disordered RuO2 on Ru(0001) with an OH density of 3.8 nm⁻² (ruthenium native-oxide model), tetrakis(ethylmethylamido)hafnium adsorbed, in-plane cell area 1.57 nm², pressure of the gas 10 Pa by transition-state theory on optB88-vdW//r2SCAN+rVV10 (remark: not checked against measurements; a lower, reacted state exists; includes a change of the surface's moments; includes a rearrangement of the surface; its electronic state is in doubt; one patch of a glass that a learned potential made) → common logarithm of the fraction of sites occupied by the intact molecule at equilibrium at 250 °C, disregarding reactions 0.0
clean (10-10) surface of ruthenium, reaction Hf(NMe2)4 → C8H23HfN4* + H* (by C-H scission; Hf(NMe2)4 = tetrakis(dimethylamido)hafnium) at a full inhibitor layer of (dimethylamino)trimethylsilane (bound by SiMe3(NMe2) → SiC5H14N* + ½ H2; 2.2 per nm²), less one molecule per cell,, 0.92 nm² of surface per supercell by r2SCAN+rVV10 (remark: not checked against measurements; r2SCAN+rVV10's magnetism here may be an artefact) → ETS − E(separated reactants) -0.90 eV, inhibitor-induced shift in transition-state energy (inhibited minus uninhibited surface, each at its best site) 3.44 eV, reaction energy with the products still adsorbed, referenced to the separated reactants -1.80 eV
amorphous InGaZnO4 with 6.9 OH per nm², reaction Mo(PhEt)2 → Mo(PhEt)* + PhEt (Mo(PhEt)2 = bis(ethylbenzene)molybdenum), 1.16 nm² cell, gas at 10 Pa by transition-state theory on HSE06-D3(BJ)//r2SCAN+rVV10 (remark: not checked against measurements; one patch of a glass that a learned potential made; the slab has a lower form) → Arrhenius activation energy for product desorption into the gas phase at 250 °C 0.55 eV, decadic logarithm of the rate constant for release of the gaseous product from the surface in s⁻¹ at 250 °C 11.4
NH2/NH-terminated amorphous Si3N4 (4.3 NH2/nm², 4.3 NH/nm²), tetrakis(dimethylamido)hafnium adsorbed on a full inhibitor layer of pinacolborane (bound by HBpin + H* → BC6H12O2* + H2; 1.7 per nm²), 1.16 nm² of surface per supercell by optB88-vdW//r2SCAN+rVV10 (remark: not checked against measurements; one patch of a glass that a learned potential made; the slab has a lower form) → molecular adsorption energy, E(surface + molecule) − E(surface) − E(molecule) -1.18 eV
amorphous SiO2 film surface with an areal OH density of 4.1/nm², reaction O-H* + Ru(tmm)(CO)3 → O-Ru(CO)3(tmm·H)* (Ru(tmm)(CO)3 = tricarbonyl(trimethylenemethane)ruthenium) at a full inhibitor layer of (dimethylamino)dimethyl(octyl)silane (bound by SiMe2(nOct)(NMe2) + H* → SiC10H23* + C2H7N; 2.8 per nm²), less one molecule per cell,, in-plane cell area 1.45 nm², pressure of the gas 10 Pa by transition-state theory on ωB97M-V//r2SCAN+rVV10 (remark: not checked against measurements; one patch of a glass that a learned potential made; the product can fall back, so it assumes a further step that takes 1 s; the reference layer relaxed to a lower form; the slab has a lower form; with estimated vibrations) → log10 of the net turnover frequency in s⁻¹ at 150 °C, neglecting competing reactions -12.7, log10 of the net turnover frequency in s⁻¹ at 250 °C, neglecting competing reactions -10.8, log10 of the net turnover frequency in s⁻¹ at 350 °C, neglecting competing reactions -11.0
Cu(100), with half a layer of Cl in fourfold hollows (c(2×2)) versus amorphous SiO2 with 4.1 OH per nm², initial uptake of tricarbonyl(trimethylenemethane)ruthenium with no inhibitor, partial pressure of the precursor: 10 Pa by transition-state theory on optB88-vdW//r2SCAN+rVV10 (no better than guessing on published processes) (remark: r2SCAN+rVV10 missed its lab check on sticking probabilities; first steps on ideal surfaces, not a film's selectivity; one patch of a glass that a learned potential made; the limits are for a further step that takes 1 s or no time; the reference surface relaxed to a lower form; the slab has a lower form; this approach missed its lab check on selectivity; uptake on Cl-covered Cu may be too high) → lower bound of log₁₀(rA/rB) with A = Cl-covered Cu and B = SiO2 at 250 °C -11.9, lower bound of log₁₀(rA/rB) with A = Cl-covered Cu and B = SiO2 at 350 °C -9.7, upper limit of the decimal logarithm of the uptake rate on Cu covered with Cl relative to that on SiO2 at 250 °C -9.6, upper limit of the decimal logarithm of the uptake rate on Cu covered with Cl relative to that on SiO2 at 350 °C -5.7
bare TiN(100), reaction [C2H5S]* + Ru(EtCp)2 → EtCp* + [C2H5S]Ru(EtCp) (Ru(EtCp)2 = bis(ethylcyclopentadienyl)ruthenium) at a full inhibitor layer of diethyl disulfide (bound by Et2S2 → 2 C2H5S*; 2.8 per nm²), 1.78 nm² cell, gas at 10 Pa by transition-state theory on optB88-vdW//r2SCAN+rVV10 (remark: not checked against measurements; from a constrained structure, not a true saddle; its electronic state is in doubt; the final products' energy is unknown; with estimated vibrations) → log10 of the net turnover frequency in s⁻¹ at 150 °C, neglecting competing reactions -53.1, log10 of the net turnover frequency in s⁻¹ at 250 °C, neglecting competing reactions -43.2, log10 of the net turnover frequency in s⁻¹ at 350 °C, neglecting competing reactions -36.3
bare amorphous Al2O3, reaction [C6H5N]H* + Ru(EtCp)2 → [C6H5N]Ru(EtCp)* + EtCpH (Ru(EtCp)2 = bis(ethylcyclopentadienyl)ruthenium) at a full inhibitor layer of aniline (bound by aniline → C6H6N* + H*; 2.7 per nm²), 1.11 nm² cell, gas at 10 Pa by transition-state theory on HSE06-D3(BJ)//r2SCAN+rVV10 (remark: not checked against measurements; an unconfirmed saddle; one patch of a glass that a learned potential made; with estimated vibrations) → activation energy for reaction out of the adsorbed state from the Arrhenius equation at 250 °C 4.00 eV, log10 of the forward rate constant from the adsorbed state (s⁻¹) at 250 °C -24.9, log10 kr (reverse reaction, kr in s⁻¹) at 250 °C 1.4, log10 of the reactive sticking probability at 250 °C -30.3